Ir₃Si [I4/mcm, no. 140] was studied in rSCAN, where its mean atomic volume equals 13.8 A^3/atom.